DFT results

Formula  Space group  Theory  Result
PuRb2Se3  C2/m  r2SCAN+rVV10  Pu–Se nearest-neighbor distance 2.85 Å; Rb–Se nearest-neighbor distance 3.25 Å
AuZn2Zr2  P4/mbm  r²SCAN  calculated SOC-corrected band gap 0.00 eV